According to RPBE-D3//r²SCAN+rVV10, octafluorocyclobutane adsorbed on bare GaAs(110) (coverage 0.74 per nm², intact) (remark: the same calculation in r2SCAN+rVV10 missed its lab check) has an E_slab+ads − E_slab − E_ads,free of -0.19 eV.
According to r²SCAN-D4/SMD//B3LYP-D4, the aqueous reaction CH3C(O)OOH + Si(OH)3(Si(OH)3) → CH3COOH + Si(OH)3(OSi(OH)3) (undissociated molecules at 1 mol/L in pure water, no explicit solvent) (remark: checked against only a few measurements) has a ΔrG(25 °C) of -575.7 kJ mol⁻¹.
At the r²SCAN+rVV10 level, the reaction O-H* + GeF4 → O-GeF3* + HF (first ligand exchange) on hydroxylated monoclinic-phase HfO₂(-111) at 2.3 terminal plus 2.3 bridging OH per nm² (1.31 nm² cell) shows a TS bond length of the new H-F bond of 1.40 Å, a TS bond length of the new Ge-O bond of 1.85 Å, a saddle-point distance R(O···H) of the bond broken in the reaction of 1.05 Å, a saddle-point distance R(Ge···F) of the bond broken in the reaction of 2.47 Å and a lower bound on the magnitude of the TS imaginary frequency of 214 1/cm.
According to B2GP-PLYP-D3(BJ)//ωB97X-D3(BJ), the gas-phase dissociation Si(GeH3)(NMe2)3 → Si(GeH3)(NMe2)2 + NMe2 (remark: not checked against measurements) has an energy required to break the bond at T = 0 K of 3.99 eV.
According to r²SCAN+rVV10, the reaction Si-O + H2 → Si-H + H-O of one molecule with one Si-O bond in amorphous SiOₓ with x = 1.75 (modelled as Si40O70) (at the bond with the lowest transition state found) (remark: barely checked against measurements; the glass is a bond-switching model; probably about 0.2 eV too low, to judge by coupled cluster on molecules) has an energy barrier relative to the most stable pre-reaction complex at the bond of 1.91 eV.
According to RPBE//r²SCAN+rVV10, the etch step (*N)2(*NH)SiF + COF2(g) → (*N)2SiF2 + *NH(COF) (COF2 breaking the Si-N back bond (to *NH)) on (0001) surface of β-Si₃N₄ terminated by F (6.0 nm⁻²) and NH (6.0 nm⁻²) (1.50 nm² cell) (remark: not checked against measurements) has a ΔE_ads prior to reaction (< 0 when bound) of 0.15 eV, a product energy minus the sum of the isolated reactant energies of 2.93 eV and an E(product) − E(separated reactants) at the best site found of 1.97 eV.
According to HISS, vanadium (V, which isn't a vacancy) on Al's site in zinc-blende AlAs (F-43m) (net spin 2 μB at charge 0 and 3 μB at charge -1) (remark: such values missed their lab check) has a vertical luminescence energy for conduction-band electron capture, initial defect charge 0 of 0.52 eV, a vertical photoionization energy for electron emission from charge state -1 of 0.98 eV, a vertical emission energy for radiative hole capture at charge state -1 of 1.39 eV and a vertical hole photoionization energy of the defect in charge state 0 of 1.86 eV.
According to RPBE on rescaled r²SCAN geometries, the Mn-O pair (Mn on Cu's site and interstitial O) in Cu (Fm-3m) (108-site supercell, 4.07 Å apart, sharing 1 host neighbour, O beside 6 Cu) (remark: not checked against measurements) has a binding energy of the complex (positive if association is favoured) of 0.028 eV.
According to rev-vdW-DF2, the reaction Ni(Me-amd)2* → Ni(Me-amd)* + Me-amd* on Al/Ni-terminated NiAl(110) precovered with 21.9 Ni per nm² (1.64 nm² cell, Me-amd: N,N'-dimethylacetamidinate) (remark: DFT didn't follow the whole path) has a TS Ni···N distance (bond cleavage) of 2.01 Å, a modulus of the imaginary harmonic frequency of the transition structure on a rigid slab of 59 1/cm and a net Bader charge of the adsorbate at the transition state of -0.28 e.
According to HSE, Hf on Al's site next to Sc on Al's site in wurtzite AlN (P63mc) (charge -1, spin 1, about Cs symmetry, nucleus: N with 3 Al at 1.86 to 1.87 Å, 1 Sc at 2.13 Å and 1 Hf at 2.79 Å, 2.79 Å from the atom with the most spin) has a net p-electron spin within the atom's projector augmented-wave sphere of 0.009 electrons.
According to r²SCAN, an O atom (bonded to 2 Ga and 2 Zn; to 1 In, 1 Ga and 2 Zn without the defect; 2.58 Å from the defect) at an O vacancy holding one H (charge +1; as H on metal; the missing O was bonded to 2 Ga and 1 Zn; nearest metals Ga at 1.7 Å, Zn at 2.1 Å, Ga at 2.8 Å, Zn at 2.9 Å and In at 3.4 Å) in amorphous indium gallium zinc oxide with an atomic ratio of In:Ga:Zn = 2:1:2 (remark: such values missed their lab check; a learned potential made the glass; includes a lasting rearrangement of the glass) has an electric quadrupole coupling constant C_Q of the O-17 nucleus of 3.47 MHz and an electric field gradient asymmetry parameter of 0.44.
According to r²SCAN, Be dissolved in Ru (P6₃/mmc) (remark: this method missed its lab check on differences between solutes) has an equilibrium vacancy-mechanism diffusion activation energy Q, measured from its lowest-energy site of 4.27 eV.
According to transition-state theory on HSE06-D3(BJ)//r²SCAN+rVV10 with a ωB97M-V cluster correction, the etch step (*GeH)(*Si)2Si(OH) + HF(g) + H2O(g) → (*Si)2SiF(OH) + *GeH2 + H2O(g) (HF breaking the Si-Ge dimer bond, with H2O as the proton's relay) on Si0.5Ge0.5(100), with OH on each dimer's Si and H on its Ge, on alternate sides of the row (at the Si that starts bonded to O at 1.66, Si at 2.35, Si at 2.36 and Ge at 2.47 Å, whose 2.47 Å bond breaks, 1.22 nm² cell) (remark: r2SCAN+rVV10 missed its lab check on barriers; one random arrangement of the alloy) has a log10 of the elementary-step rate constant in s⁻¹ from the adsorbed state at T = 25 °C of -3.8, a log10 of the elementary-step rate constant in s⁻¹ from the adsorbed state at T = 250 °C of 2.4 and a log10 of the elementary-step rate constant in s⁻¹ from the adsorbed state at T = 600 °C of 5.6.
According to RPBE on r²SCAN geometries, a Pd-on-Au substitution (Pd_{Au}) in Al₂Au (Fm-3m) (remark: not checked against measurements) has a dissolution energy of Pd with elemental bulk Pd and Au as reference states of -0.66 eV.
According to HSE, As in an interstitial position (Asᵢ) in C-type Y₂O₃ (in the lowest form on its migration path) (remark: not checked against measurements) has a V_rel (q = +3, EF = VBM) of 12.9 Å³ and a relaxation volume in charge state +3 with the Fermi level at the conduction band minimum of 26.8 Å³.
At the rev-vdW-DF2//r²SCAN+rVV10 level, the reaction Mn* + CH3CN(g) → Mn(CH3CN)* at a top Mn atom (originally bonded to 5 Cl) on MnCl₂(10-14) (1.58 nm² cell) (remark: not checked against measurements) shows a ligand uptake energy (negative = exothermic) of -0.78 eV.
At the r²SCAN-D4//ωB97X-D3(BJ) level, the formation of Ga(C₂H₄)(C₂H₅)₂ and OH from Ga(C₂H₅)₃ and a free O atom via gas-phase abstraction (remark: the same calculation in ωB97M-V missed its lab check on activation energies; the saddle lies below the separated products) shows an enthalpy of activation at 298 K (triplet pathway, from separated reactants) of -162.0 kJ mol⁻¹.
At the r²SCAN on HSE06 geometries level, a vanadium-on-Ti substitution in tetragonal TiSrO₃ (charge 0, spin 1/2, about C1 symmetry, nucleus: Ti with 6 O at 1.87 to 2.05 Å, 3.87 Å from the atom with the most spin, mean of 2 alike) (remark: hardly checked against measurements for such a metal; some of the distortion may be the host's own; in a test radical the isotropic part was over 25% off the all-electron value) shows a ⁴⁷Ti isotropic hyperfine coupling constant of 0.97 MHz and a ⁴⁷Ti anisotropic hyperfine coupling b (A∥ = a + 2b) of 0.31 MHz.
According to RPBE//rev-vdW-DF2, the reaction chd* → cyclo[CH2CHCHCHCHCH]* + H* on Rh(111) precovered with 3.0 PF3 per nm² (1.01 nm² cell, chd: 1,3-cyclohexadiene) (remark: the saddle is mainly another motion than the bond's breaking; the clean surface's value is doubtful) has a change in apparent activation energy relative to the clean surface, both measured from the gas phase of 0.73 eV.
At the r²SCAN+rVV10 level, the band of the Si-O stretch of O bonded to La and Si (mixed with the antisymmetric Si-O stretch of O bonded to La and two Si; one mode per cell) at the reacting site before the step La-O-H* + Hf(NMe2)4 → La-O-Hf(NMe2)3* + HNMe2 (earlier: LaCp3 binds at O-H and loses Cp as CpH, then H2O replaces the grafted group's Cp with OH, releasing CpH (twice)) on (101) surface of α-cristobalite SiO₂ with 4.9 Q³ silanols/nm² (1.6 nm² cell) (remark: other bonds also changed, which the equation doesn't show) shows a ⟨d⟩ of the stretching bonds of 1.588 Å, a bond-parallel Cartesian force constant k∥ between the two bonded atoms of 31.6 eV/Å² and an assigned motion's contribution to the vibrational band of 39 %.
According to ωB97X-D3(BJ), the gas-phase protolysis MoHCp(CO)3 + HCl → MoHCl(CO)3 + CpH has a d(Mo–Cl) of the new bond in the first product of 2.29 Å, a Mayer bond order (MBO) of the newly formed Mo–Cl bond in the first product of 0.92, a Hirshfeld atomic charge of molybdenum in product 1 of 0.42 e, an interatomic distance R(H-C) of the newly created bond in the second product of 1.11 Å and a H–C Mayer bond order in the second product (new bond) of 0.92.
At the PBEsol ΔSCF on r²SCAN+rVV10 geometries level, an Al atom (bonded to C and 2 Cl, and to 3 O of the surface) of intact adsorbed AlMeCl2 on clean (0001)-oriented α-Al₂O₃ surface (coverage 0.73 per nm²) (remark: not checked against measurements) shows a core-level Al 2p3/2 binding-energy shift (relative to Al bonded to C and 2 Cl in gaseous AlMeCl2) of -1.34 eV.
According to r²SCAN+rVV10, a C atom (bonded to 2 H, N and C; one of 4 alike) of intact adsorbed Zr(NEtMe)4 on clean NiSi(010) surface (indexed in Pnma with b as the shortest axis) (coverage 0.44 per nm²) (remark: the thin slab distorts; the surface is metastable, as it has a lower form; partly dissociated, with a bond stretched by over 18%) has a minimum C–H bond length of 1.09 Å, a distance from C to its farthest bonded H neighbor of 1.10 Å, an internuclear distance of the carbon-nitrogen bond of 1.47 Å, a C–C bond length of 1.53 Å and a height above the topmost non-hydrogen atom of the adsorbate-free surface of 5.1 Å.
According to r²SCAN-D4/SMD//B3LYP-D4, the aqueous cleavage of the Si-C bond of SiF3-CH2OH (a cluster model of a low-k film, as made or after a plasma) by acid hydrolysis with H3O⁺ (3 further explicit waters, etchant at 1 mol/L, associative path) (remark: this method missed its lab check; probably too high, as the hydronium must stay beside the bond) has a free energy of the pre-reaction complex with respect to the isolated reactants at 25 °C of 26.6 kJ mol⁻¹, a ΔG_TS1 vs. isolated reactants (Si–O bond making plus 2 H transfers, T = 25 °C) of 50.6 kJ mol⁻¹, a G_rel of the intermediate (adduct, 25 °C, separated reactants as reference) of 32.1 kJ mol⁻¹, a second-transition-state Gibbs free energy relative to the reactant asymptote, Si-O forms, Si-C breaks and H transfer, 25 °C of 145.2 kJ mol⁻¹ and a Gibbs free energy change from the separated reactants to the product complex at 25 °C of -77.5 kJ mol⁻¹.
At the rev-vdW-DF2 level, an ordered monolayer of the carboxylic acid C11H5F17O2 (R-COOH → RCOO* + ½ H2, R = 1H,1H,2H,2H-perfluorodecyl) on bare CoSi2(111), ending in a Si-Co-Si trilayer (remark: not checked against measurements; a small difference, which magnifies errors) shows a differential reaction energy per molecule from 2.34 to 2.73 molecules/nm² (negative = favorable) of -1.2 eV and a differential reaction energy per molecule from 2.73 to 3.28 molecules/nm² (negative = favorable) of -2.5 eV.
According to r²SCAN with a full core hole, an O atom (neighbours Ga at 1.90 Å (which has 5 O), Zn at 1.99 Å (5 O), In at 2.10 Å (6 O); 2.47 Å from the defect) at an O vacancy (charge 0; the missing O was bonded to 1 In and 2 Ga; nearest metals Ga at 1.5 Å, Ga at 1.7 Å, In at 2.7 Å, Ga at 3.3 Å and Zn at 3.6 Å) in amorphous indium gallium zinc oxide with an atomic ratio of In:Ga:Zn = 3:2:1 (1 eV broadening, energy scale calibrated to ZnO's measured peak) (remark: not checked against measurements; a learned potential made the glass) has an O K-edge absorption intensity at the top of peak 1 of 2 (as a cross section) of 1.20 Mb and an oxygen K-edge photoabsorption cross section at peak 2 of 2 of 0.72 Mb.
At the r²SCAN+rVV10 level, the etch step *Mo + *OH + HCl(g) → *Mo-Cl + H2O(g) (HCl turning OH into H2O; once the site has reacted with 1 HCl) on Mo(110) + 0.5 ML O (3-fold hollows, 2×1) (1.12 nm² cell) (remark: not checked against measurements; other bonds change too) shows a most favorable ΔEr among the sites examined, with reactants and products both at infinite separation of -0.45 eV.
According to HSE06 + transition-state theory with r²SCAN prefactors, hydrogen interstitial defect in amorphous In-W-Zn oxide of metal composition In:W:Zn = 3:1:2 (155-atom sample no. 4) (remark: a learned potential made the glass; the activation energy is too high, to judge by measurements on In-Ga-Zn oxides) has an Arrhenius activation energy of the defect diffusivity (q = +1, 100–400 °C) of 1.48 eV and an Arrhenius pre-exponential of the diffusivity as log10(D0 in cm²/s), q = +1, T = 100–400 °C of -2.2.
At the HSE level, Cu on Al's site in rhombohedral LaAlO3 (R-3c) (net spin 0 μB at charge +2 and 1 μB at charge +1) (remark: the spin is unsure) shows a mass-weighted atomic displacement between the relaxed +2 and +1 charge states of 1.84 amu^½ Å and a maximum atomic displacement between charge states +2 and +1 of 0.12 Å.
At the harmonic transition-state theory on RPBE//rev-vdW-DF2 level, SiF₃N(CH₃)₂* → N(CH₃)₂* + SiF₃* on the Si-terminated ZrSi₂(021) surface (c < a < b) (remark: DFT didn't follow the whole path; the reactant is unbound in this method, so this means little) shows a log10 k_fwd (s⁻¹) at 200 °C of 0.0, a log10 k_fwd (s⁻¹) at 300 °C of 1.9 and a log10 k_fwd (s⁻¹) at 400 °C of 3.3.
At the r²SCAN level, MgAl2O4 (Fd-3m) (spinel structure, in tension along [111], other stresses relaxed) shows a deformation energy ΔE at 1% strain in tension of 1.1 meV per atom, a deformation energy ΔE at 2.5% strain in tension of 6.7 meV per atom, a deformation energy ΔE at 5% strain in tension of 26.5 meV per atom, a deformation energy ΔE at 7.5% strain in tension of 58.4 meV per atom, a deformation energy ΔE at 10% strain in tension of 101.5 meV per atom and a deformation energy ΔE at 12.5% strain in tension of 154.2 meV per atom.
At the r²SCAN+rVV10 level, the reaction Zr-O + H2 → Zr-H + H-O of one molecule with one Zr-O bond in vitreous Zr₂Al₂O₇ (at one 2.12 Å bond picked for a low transition state, with the attacked Zr bonded to 6 O, and the leaving O to 2 Al and 1 Zr at angles of 108° and 130° to the bond) (remark: this method missed its lab check on reaction energies; a learned potential made the glass; other bonds change too; the search is unsure in glasses with a metal; the attacked bond doesn't fully break) shows a G(products) − G(reactants) at 25 °C with each gas at 1 bar of 1.63 eV, a G(products) − G(reactants) at 400 °C with each gas at 1 bar of 2.14 eV and a G(products) − G(reactants) at 900 °C with each gas at 1 bar of 2.82 eV.